Q: What does r2SCAN+rVV10 give for monoclinic CuMgInTe3(010) surface [Cm] (CuMgInTe3 termination above CuMgInTe3, from the bulk band edges)?
A: The ionization potential is 4.9 eV.

Task: estimate the r²SCAN result for hexagonal Ba3LaRu2O9(0001) surface [P63/mmc] (a half-occupied layer of La termination above 3 O, from the bulk band edges).
Answer: ionization potential 2.0 eV

Q: What does HSE give for monoclinic LaY3O6(20-1) surface [C2] (YO3 termination above 2 La, from the bulk band edges)?
A: The ionization potential is 5.3 eV.

Q: What does r²SCAN give for the (110) surface of K2CdCr2O8·2H2O [P-1] (ending in O over O and H, from the bulk band edges)?
A: The ionization potential is 7.3 eV.

Q: What does r²SCAN give for tetragonal AgCuHgSiSe4(101) surface [I-4] (a half-occupied layer of Hg termination above Se, from the bulk band edges)?
A: The ionization potential is 5.1 eV.

Task: estimate the r²SCAN result for cubic perovskite SrSiO3(210) surface (a half-occupied layer of SrO termination above SiO2, from the bulk band edges).
Answer: ionization potential 5.0 eV

Q: What does HSE give for cubic K2Te(331) surface [Fm-3m] (K termination above Te, from the bulk band edges)?
A: The ionization potential is 4.5 eV.

Q: What does r²SCAN give for the (001) surface of Tb2Ti2O5S2 [I4/mmm] (ending in S over Tb, from the bulk band edges) (remark: 4f levels left out)?
A: The ionization potential is 6.5 eV.

Task: estimate the HSE result for orthorhombic Ba2La2Co4O11(001) surface [Pmmm] (Co2O3 termination above 2 O, from the bulk band edges).
Answer: ionization potential 6.4 eV

Q: What does r²SCAN give for orthorhombic La3NS3(101) surface [Pnma] (S (out of LaS2) termination above LaS (out of LaS2) and La, from the bulk band edges)?
A: The ionization potential is 5.2 eV.

Q: What does r²SCAN give for monoclinic Ca2Ru3O8(100) surface [C2/m] (Ca termination above 2 O, from the bulk band edges)?
A: The ionization potential is 2.9 eV.

Task: estimate the r²SCAN result for orthorhombic MgNb2O4(011) surface [Pbcm] (Nb termination above 2 O, from the bulk band edges).
Answer: ionization potential 3.3 eV